Computed values

With PBEsol, we obtain for the fcc Ir(111) / MnP-type PtSi(010) junction (listed from the bottom up, matched at 15:3 surface cells, strained by up to 2.9%, each crystal's close-packed rows turned from the last one's by 4°) (remark: the same calculation in r2SCAN missed its lab check; an idealized interface) an interfacial work of adhesion, PtSi overlayer on Ir of 3.84 J/m^2.
With r2SCAN+rVV10, we obtain for the coincidence interface of Mo(110) with N-terminated WC-type TaN(0001) (matched at 15:14 surface cells, rotated by 0.4°, TaN strained by 1.4% and -0.7%) (remark: the same calculation in r2SCAN missed its lab check; an idealized interface; its electronic or magnetic state is unsure; the parted face is only metastable) a work of adhesion (W_adh) of 6.03 J/m^2 and a separation energy of the interface, with interfacial atoms staying on their original sides of 6.50 J/m^2.
Calculations on the CsCl-type RuAl(110) / 4 atomic planes of Mo2N (fcc metal with ordered N in half of its octahedral holes)(001) / CsCl-type RuAl(110) junction (listed from the bottom up, matched at 7:5:7 surface cells, strained by up to 1.2%, each crystal's close-packed rows turned from the last one's by 9° then 9°) with PBEsol (remark: the same calculation in r2SCAN missed its lab check; an idealized interface) yield a work of adhesion, Mo2N and upper RuAl of 3.43 J/m^2.
Calculations on the bcc Mo(110) / Y-terminated C15 Al2Y(111) junction (stacking from bottom to top, 23:6 coincidence cell, strain ≤ 1.5%, close-packed rows rotated by 9° from one crystal to the next) with RPBE (remark: the same calculation in r2SCAN missed its lab check; an idealized interface) yield an interfacial work of adhesion, Al2Y overlayer on Mo of 2.36 J/m^2.
With RPBE, we obtain for the fcc Al(111)/TaN(111)/fcc Al(111) junction with 7 atomic layers of N-terminated rock-salt TaN (bottom/middle/top, surface cell ratio 16:13:16, ε_max = 0.5%, in-plane rotation of close-packed rows between adjacent crystals 14° (lower interface), 14° (upper interface), leads co-oriented) (remark: the same calculation in r2SCAN missed its lab check; an idealized interface) an adhesion strength as work of adhesion, TaN to overlying Al of 0.95 J/m^2.
Calculations on the fcc-Rh(111)/bcc-Mo(110) (4 ML)/fcc-Rh(111) junction (layers given from bottom to top, coincidence supercell of 6:5:6 surface cells, strain ≤ 3%, close-packed directions rotated by 19° then 19° from one crystal to the next, leads in twin orientation) with PBEsol (remark: the same calculation in r2SCAN missed its lab check; an idealized interface; a lower structure may exist) yield a work of adhesion between the Mo and the upper Rh of 5.12 J/m^2.
With RPBE, we obtain for the fcc Cu(001) / Si-terminated fluorite CoSi2(001) junction (ordered bottom → top, 9:4 lateral supercell, strained ≤0.5%, close-packed directions in parallel) (remark: the same calculation in r2SCAN missed its lab check; an idealized interface; a lower structure may exist) an interfacial work of adhesion, CoSi2 overlayer on Cu of 1.73 J/m^2.
With PBEsol, we obtain for the L12 Al3Sc(111) / 7 atomic planes of Ta-terminated rock-salt TaN(111) / L12 Al3Sc(111) junction (layers given from bottom to top, coincidence supercell of 4:13:4 surface cells, strain ≤ 2.1%, close-packed directions rotated by 14° then 14° from one crystal to the next, leads in twin orientation) (remark: the same calculation in r2SCAN missed its lab check; an idealized interface) a work of adhesion, TaN and upper Al3Sc of 3.72 J/m^2.
With PBEsol, we obtain for the hcp Ru(0001) / D022 Al3Hf(112) junction (stacking from bottom to top, 14:3 coincidence cell, strain ≤ 2.9%, close-packed rows rotated by 25° from one crystal to the next) (remark: the same calculation in r2SCAN missed its lab check; an idealized interface) an interfacial work of adhesion, Al3Hf overlayer on Ru of 4.25 J/m^2.
Calculations on the bcc Nb(110)/fcc Cu(111) interface (stacking from bottom to top, 10:14 coincidence cell, strain ≤ 1.6%, close-packed rows rotated by 9° from one crystal to the next) with r²SCAN (remark: this method missed its lab check; an idealized interface) yield an adhesion work of Cu atop Nb of 3.29 J/m^2.
With RPBE, we obtain for the coincidence interface of Cu(111) with N-terminated TiN(111) (4:3 surface unit cells, twist angle 30°, in-plane strain in TiN of -2.4% and -2.4%) (remark: the same calculation in r2SCAN missed its lab check; an idealized interface) a work of adhesion (W_adh) of 1.06 J/m^2.
With PBEsol, we obtain for the fcc Rh(111) / Al-terminated θ-CuAl2(110) junction (ordered bottom → top, 3:1 lateral supercell, strained ≤2.6%, close-packed directions in parallel) (remark: the same calculation in r2SCAN missed its lab check; an idealized interface) an interfacial work of adhesion, CuAl2 overlayer on Rh of 3.92 J/m^2.